Calculated properties

Q: What does PBE give for hexagonal ordered Ta0.5Nb0.5P [P-6m2] (at 16 GPa)?
A: The DOS near E_F (about ±0.2 eV) is 0.164 states/eV per atom and the average band velocity magnitude at E_F is 3.714 10⁵ m/s.

Q: What does r2SCAN+rVV10 give for monoclinic ordered TiReSe3.5Te0.5 [Pm]?
A: The DOS near E_F (about ±0.4 eV) is 0.400 states/eV per atom.

Q: What does PBEsol give for cubic Te3MoO12 [Im-3m] (remark: doubtful)?
A: The theoretical bandgap energy is 0.4 eV.

Q: What does revTPSS give for tetragonal CdSn3O4 [P4mm]?
A: The theoretical bandgap energy is 0.0 eV.

Task: estimate the SevenNet-l3i5 (machine-learned potential) result for Bi4PO4I [C2/m] (remark: without LO-TO splitting).
Answer: highest phonon wavenumber at q = 0 (without LO–TO splitting) 446 1/cm

Task: estimate the PBEsol result for trigonal ordered Mg0.5Zn0.5O [P3m1] (-2% uniaxial strain along [0001]).
Answer: a-axis length 3.284 Å, c 15.09 Å, D_calc 4.300 g/cc, average nearest-neighbor distance 1.969 Å, shortest O–neighbor distance in the first coordination shell 1.959 Å and first-shell O bond distance (max.) 1.990 Å

Task: estimate the r2SCAN result for cubic NbLaBa2O6 [Fm-3m] (on the lattice of Ba2LuNbO6).
Answer: theoretical smallest valence-to-conduction band gap at the same k-point 3.590 eV

Q: What does HSE06@PBE give for rhombohedral AIS [R3m]?
A: The theoretical bandgap energy is 1.4 eV.
As measured, AgInS2 (phase not stated) has a band gap of 1.9 eV.

Task: estimate the LDA result for trigonal In2LaN3 [P-3m1] (P-3m1 order with 17% unlike pairs) (remark: doubtful: it includes the strain energy of another functional's geometry).
Answer: total energy minus that of the P-3m1 configuration in which 33% of pairs are unlike 38.01 meV/atom

Task: estimate the PBE0@PBE result for a freestanding sheet of Bi2Te2Se.
Answer: theoretical bandgap energy 1.9 eV

Q: What does rSCAN give for rhombohedral Al4AgPtRu2 [R-3m]?
A: The theoretical bandgap energy is 0.0 eV.

Q: What does EAM (force field) give for purple plague (AuAl2) [Fm-3m] (-1.5% uniaxial strain along [001]) (remark: without LO-TO splitting)?
A: The highest phonon wavenumber at q = 0 (without LO–TO splitting) is 198 1/cm.

Q: What does r2SCAN give for Cs2RbTaSe8 [I-42m]?
A: The theoretical bandgap energy is 1.0 eV.

Task: estimate the LDA result for NbZrCN [P4/mmm].
Answer: cell volume per atom 11 Å³/atom

Task: estimate the MACE-MPA-0 (machine-learned potential) result for rhombohedral ordered MgSn0.5Si0.5O3 [R3].
Answer: cell volume per atom 10 Å³/atom

Q: What does PBEsol give for MoCrC2S2 [P2/m]?
A: The cell volume per atom is 13 Å³/atom.

Task: estimate the r2SCAN result for monoclinic ordered AlAs0.25Sb0.5P0.25 [Pm].
Answer: hole effective mass m_h* harmonically averaged over directions 0.236 m_e

Task: estimate the PBE result for orthorhombic AlIn3Sc2N6 [Fmmm] (+0.75% shear strain between [010] and [001]).
Answer: total energy per atom referenced to zero strain 0.289 meV/atom and shearing stress 1.038 GPa

Q: What does PET-OMAD-S (machine-learned potential) give for monoclinic SnCuAg2 [P21/m] (+3% biaxial strain in the (100) plane)?
A: The cell volume per atom is 17 Å³/atom.

Q: What does GFN1-xTB (tight binding) give for orthorhombic VMo2WS8 [Pmm2]?
A: The softest optical mode frequency at q = 0 (negative if unstable) is 18.26 1/cm.

Task: estimate the GW (G0W0 from PBE) result for wurtzite AlAs [P63mc] (+1% biaxial strain in the (0001) plane).
Answer: theoretical bandgap energy 2.3 eV
In the lab, unstrained AlAs (F-43m) shows a band gap of 2.16 eV (approximate).

Q: What does r2SCAN give for tetragonal Al3GaIn2P6 [P-4m2] (-3% biaxial strain in the (110) plane, other dimensions held)?
A: The hole effective mass m_h* harmonically averaged over directions is 0.297 m_e, the total energy per atom referenced to zero strain is 24.47 meV/atom and the mean biaxial stress (tension positive) is -6.295 GPa.

Q: What does PBEsol give for monoclinic ordered NiGe0.375Si0.625 [Pm] (-0.75% biaxial strain in the (001) plane)?
A: The cell volume per atom is 12 Å³/atom.

Task: estimate the PBE result for a freestanding sheet of ordered Hf0.5Zr0.5Se2 (+0.8% biaxial strain in its plane).
Answer: EA 5.0 eV